Simulation summary

the reaction Al(CH3)2F* → Al(CH3)2* + F* on W(110) / harmonic transition-state theory on r2SCAN+rVV10//rev-vdW-DF2 (remark: the same calculation in rev-vdW-DF2 missed its lab check on barriers; a bond is so stretched that an adsorbate may be little more than its pieces) / decadic logarithm of the forward rate coefficient in s⁻¹ at 200 °C 5.0 / decadic logarithm of the forward rate coefficient in s⁻¹ at 300 °C 6.6 / decadic logarithm of the forward rate coefficient in s⁻¹ at 400 °C 7.7
freestanding ZrO2 membrane with (011) faces and 8 cation layers, derived from the polar oIII polymorph (Pca2_1), polar direction c, 3 O → 2 N exchanges at a density of 1 per 38 Å² on each side / r2SCAN+rVV10 (remark: not checked against measurements; includes the effect of the field from its faces' net charge; it may have no barrier to the lower form; only metastable) / area-normalized excess energy ΔE/2A (average of both faces, relative to the crystal and free NH3 and H2O at 0 K) 3.777 J/m² / total energy referenced to the monoclinic (P21/c) bulk crystal and isolated NH3 and H2O at T = 0 K 1149.7 meV per cation / energy relative to the most stable structure found for this film 11 meV per cation
a 6-atom W cluster on bare β-Mo2N(001), lowest flat-lying form / GGA-PBEsol / min. d(W–W), intracluster 2.40 Å / min. distance to a surface nitrogen atom 2.01 Å / Q_Bader of the cluster 0.55 e / Hirshfeld net spin population N↑ − N↓ of the cluster 0.0 μ_B / binding energy of the cluster to the surface, relative to the free cluster in the same frozen geometry (positive if bound) 20.37 eV
cubic SiC (3C, F-43m) with 6.25% of the silicon atoms replaced by gallium (3.0×10²¹ cm⁻³), neutral dopants in a periodic supercell, undoped r2SCAN lattice parameters, without SOC / TASK on r2SCAN geometries (remark: not checked against measurements) / Fermi level depth below the valence band maximum (undoped host, rigid-band approximation, same hole concentration) 0.274 eV / Fermi-level density of states N(E_F) for the same number of holes in rigid host bands 1.5e+22 per eV per cm³
gallium zinc oxide (amorphous, 5 Ga per 1 Zn), O atom (neighbours Ga at 1.87 Å (which has 4 O), Ga at 1.94 Å (4 O), Zn at 2.06 Å (4 O), Ga at 2.26 Å (5 O); 2.4 Å from the defect) at an O vacancy (charge +1; the missing O was bonded to 3 Ga; nearest metals Ga at 1.9 Å, Ga at 2.1 Å, Ga at 2.4 Å, Ga at 2.4 Å and Ga at 3.2 Å) / r2SCAN meta-GGA (remark: not checked against measurements; a learned potential made the glass; this form is never the stable one in HSE06) / ¹⁷O Fermi contact term -51.3 MHz / ¹⁷O hyperfine coupling A_xx (smallest-magnitude principal value) -36.2 MHz / oxygen-17 principal hyperfine parameter A of intermediate magnitude -36.3 MHz / ¹⁷O hyperfine tensor eigenvalue of greatest magnitude -81.4 MHz
interstitial Sb in amorphous Si3N4, E_F halfway between the valence and conduction band edges / DD-PBE0 on r2SCAN geometries (remark: not checked against measurements; a learned potential made the glass; the guest binds to a flaw of the glass in some cells) / thermodynamically stable charge state 1 e
the aqueous equilibrium [Al(C2HO4)(H2O)4]²⁺ ⇌ [Al(C2O4)(H2O)4]⁺ + H⁺, ligand, in any protonation state: oxalate / r2SCAN-D4/SMD//B3LYP-D4 with 12 explicit outer waters (remark: the same calculation in ωB97M-V/SMD missed its lab check; the method's mean absolute error on like measurements is 2.6 log units) / pKa value at 25 °C -7.4
the reaction CHC* → C2* + H* on N/Ti-terminated TiN(100) / RPBE//rev-vdW-DF2 (remark: not checked against measurements) / ΔE_rxn (species adsorbed separately) 1.72 eV
Cl-modified Cu(110) (1.4 Cl nm⁻² added to the bare surface), recoil ejection of Cl from the surface, 4.014 eV primary knock-on atom Cl in the topmost position, 2 Cl–Cu bonds to the slab, directed along the normal toward vacuum, 0.72 nm² cell, 0 K, one simulation / r2SCAN molecular dynamics (remark: the fragment may still share charge with the slab where its flight was stopped) / change in potential energy ΔU at t = 13.04 fs 0.77 eV / change in potential energy ΔU at t = 24.44 fs 1.59 eV / change in potential energy ΔU at t = 40.91 fs 2.38 eV / change in potential energy ΔU at t = 57.68 fs 2.83 eV / change in potential energy ΔU at t = 81.7 fs 3.11 eV
polar o-phase (Pca21) ZrO2 containing uncompensated O vacancies at a site concentration of 4.69%, cell and ions relaxed to zero stress, Zr32O61 cell, single-domain state, 1 along the long axis, 3 along P measured from the fluorite phase / HSE06 hybrid DFT (remark: not checked against measurements) / piezoelectric coefficient d33 -3.8 pm/V / piezoelectric coefficient d31 -2.8 pm/V / piezoelectric coefficient d32 -2.3 pm/V / piezoelectric coefficient d15 -3.2 pm/V / piezoelectric coefficient d24 7.1 pm/V / clamped-film piezoelectric coefficient d33,f along c -5.42 pm/V
amorphous InGaZnO4 of low density (5.53 g/cm³), Zn atom (bonded to 4 O; 3.53 Å from the defect) at an O vacancy (charge +2; the missing O was bonded to 1 In, 1 Ga and 1 Zn; nearest metals Zn at 2.4 Å, In at 2.5 Å, Ga at 2.7 Å, Zn at 3.0 Å and In at 3.2 Å) / HSE06 on r2SCAN geometries (remark: such values missed their lab check; a learned potential made the glass) / ⁶⁷Zn quadrupole coupling constant (C_Q) 29.1 MHz
OH⁻ + SiH(OH) fragmentation channel in DEA to gaseous SiH(OH)2 / PBE0-D3(BJ)//ωB97X-D3(BJ) (remark: not checked against measurements) / minimum energy thermochemically required for the reaction at 0 K 2.42 eV
ordered inverse spinel Zn2SnO4 (P4122), Y_{Zn} defect, at the 4c position, 4 × O at ⟨d⟩ = 1.99 Å / DD-RSH-CAM + a hydrogenic model with r2SCAN's band mass (remark: the host's gap may be too wide; this method missed its lab check) / trap level E_t − E_v (+1/0) 4.75 eV / trap depth E_c − E_t (+1/0) 0.03 eV
solid Mg(C8H21N2Si)2 (C8H21N2Si has SMILES CN(C)CCC[N-][Si](C)(C)C), molecular crystal, space group P-1, 4 formula units per primitive cell / rev-vdW-DF2 / d_avg(Mg–N) 2.097 Å / closest intermolecular H···H contact 2.15 Å / nearest C–H distance between neighboring molecules 2.78 Å / closest intermolecular C···C contact 3.45 Å
amidinate species AlH2(Me-amd) adsorbed on a (111)-oriented iridium surface, Me-amd: N,N'-dimethylacetamidinate / optB88-vdW//rev-vdW-DF2 (remark: the same calculation in rev-vdW-DF2 missed its lab check on binding energies; a bond is so stretched that an adsorbate may be little more than its pieces) / Gibbs free energy change on adsorption (harmonic) at 200 °C and 10 Pa -2.67 eV / Gibbs free energy change on adsorption (harmonic) at 300 °C and 10 Pa -2.40 eV / Gibbs free energy change on adsorption (harmonic) at 400 °C and 10 Pa -2.13 eV
[Al(NH2OH)(H2O)5]3+ = [Al(NH2OH)(OH)(H2O)4]2+ + H+ (aqueous), ligand, in any protonation state: hydroxylamine / LC-ωPBE-D3(BJ)/SMD//B3LYP-D4 with no outer waters and a literature proton hydration energy (remark: the same calculation in ωB97M-V/SMD missed its lab check; the method's mean absolute error on like measurements is 4.1 log units) / pKa value at 25 °C -1.1
the aqueous oxidation of the Si-Ge bond of SiH2(OH)-GeH3 (a cluster model of SiGe) by H2O2, 3 further explicit waters, etchant at 1 mol/L, multistep oxidation / LC-ωPBE-D3(BJ)/SMD//B3LYP-D4 (remark: this method missed its lab check; ωB97M-V's barriers for Ge and SiGe are far above those from measured etch rates) / Gibbs free energy of activation ΔG‡ at 25 °C for the greatest climb from the reactants or any previously reached minimum 108.4 kJ mol⁻¹ / common logarithm of the transition-state theory (TST) rate per bond per second in 1 molar etchant at 25 °C -6.2
reaction of NbI5 with HCl to form NbClI4 and HI in the gas phase / transition-state theory with Eckart tunneling on ωB97M-V//ωB97X-D3(BJ) (remark: this method missed its lab check on rates) / log10 of the fraction of collisions leading to reaction at 100 °C (high-pressure limit) -7.8 / log10 of the fraction of collisions leading to reaction at 200 °C (high-pressure limit) -7.0 / log10 of the fraction of collisions leading to reaction at 300 °C (high-pressure limit) -6.5 / log10 of the fraction of collisions leading to reaction at 400 °C (high-pressure limit) -6.1
dissociation of adsorbed SiCl2CH3 into adsorbed SiClCH3 and adsorbed Cl on the Ru/Si-terminated (110) surface of CsCl-type RuSi / optB88-vdW//rev-vdW-DF2 (remark: not checked against measurements) / ΔE_rxn (species adsorbed separately) 0.54 eV
Si(100) 2×1 with both atoms of every dimer bearing one F, etch step (*Si)2SiF2 + HF(g) → (*Si)SiF3 + *SiH (HF breaking the Si-Si back bond; once the site has reacted with 1 F2), cell area 1.18 nm² / ωB97M-V//r2SCAN+rVV10 (remark: r2SCAN+rVV10 missed its lab check on barriers) / intrinsic activation energy (relative to the adsorbed reactant) 1.64 eV / ΔE_TS (relative to the separated reactants) 1.29 eV / reverse barrier 2.64 eV / overall activation energy, taken as the largest climb from any state to a later one 1.64 eV
gas-phase dissociative electron attachment e⁻ + InMe2(OMe) → InMe(OMe)⁻ + CH3 / r2SCAN-D4//ωB97X-D3(BJ) (remark: not checked against measurements) / minimum energy thermochemically required for the reaction at 0 K 0.71 eV
hydroxyl-covered monoclinic HfO2(-111) with OH densities of 2.3 nm⁻² (terminal) and 2.3 nm⁻² (bridging), C atom (bonded to 2 H, C and Si) of intact adsorbed Si(nPr)Cl3, adsorption density 0.76 nm⁻² / PBEsol ΔSCF on r2SCAN+rVV10 geometries (remark: its lab check passed, but had no case like this; at best metastable, as a reacted form is lower) / C 1s BE (vs. E_vac of the adsorbate-free surface, one-point calibration to experiment) 289.40 eV
tetragonal PbTiO3 with a 180° domain wall parallel to (110), -1% biaxial strain, ⊥ P_s / r2SCAN+rVV10 (remark: not checked against measurements) / domain wall energy 235.2 mJ/m² / energy barrier for domain-wall motion by one step, per unit area 209.8 mJ/m² / polarization change across the domain wall 212.5 μC cm⁻² / normal expansion at the domain wall, δ_⊥ 2 pm / largest Bloch-like polar displacement in the wall 0.000 Å
bare AlN(10-10), C atom (bonded to 3 H and Al, and to Al of the surface) of intact adsorbed AlMe3, coverage 1.08 per nm² / r2SCAN ΔSCF on r2SCAN+rVV10 geometries (remark: not checked against measurements; at best metastable, as a reacted form is lower) / C 1s BE shift from the vapor-phase AlMe3 value for C with bonds to 3 H and Al -0.62 eV / ΔBE_initial(C 1s) vs. C bonded to 3 H and Al in AlMe3(g) 0.81 eV / final-state (screening) part of the C 1s shift (relative to C bonded to 3 H and Al in gaseous AlMe3) -1.43 eV